Calculated properties

Ta5Au (space group Cmmm)
functional: DFT-r2SCAN
density of electronic states g(E) within roughly 0.2 eV on either side of the Fermi level: 0.891 states/eV per atom

Ti3Ga (space group Pmmn), (100) surface, 9.2 Å film
functional: optB88-vdW
density of electronic states g(E) within roughly 0.2 eV on either side of the Fermi level: 1.214 states/eV per atom

MgSbZr, (100) slab, about 11 Å thick (on the ordered crystal's own axes), with Zn for the outermost Mg
functional: DFT-HSE06
density of electronic states g(E) within roughly 0.2 eV on either side of the Fermi level: 0.270 states/eV per atom

RhSr2 (space group Fm-3m)
functional: DFT-r2SCAN
density of electronic states g(E) within roughly 0.2 eV on either side of the Fermi level: 0.960 states/eV per atom
mean magnitude of the group velocity on the Fermi surface: 3.301 10⁵ m/s

Ir4Co5 (space group I4/mmm)
functional: DFT (LDA)
density of electronic states g(E) within roughly 0.2 eV on either side of the Fermi level: 1.548 states/eV per atom
spin polarisation near the Fermi level: -0.53 %
maximum local spin moment: 1.121 μB

GeMnSc (space group I4/mmm)
functional: DFT (LDA)
density of electronic states g(E) within roughly 0.2 eV on either side of the Fermi level: 0.926 states/eV per atom
spin polarisation near the Fermi level: -24.18 %
maximum local spin moment: 1.606 μB

NiPd2 (space group I4/mmm), (001) surface, 21.8 Å film
functional: WC
density of electronic states g(E) within roughly 0.2 eV on either side of the Fermi level: 1.492 states/eV per atom
spin polarisation near the Fermi level: -66.82 %
maximum local spin moment: 0.897 μB

AuV2 (space group C2/m), (001) surface, 5.9 Å film
functional: DFT-r2SCAN
density of electronic states g(E) within roughly 0.2 eV on either side of the Fermi level: 0.813 states/eV per atom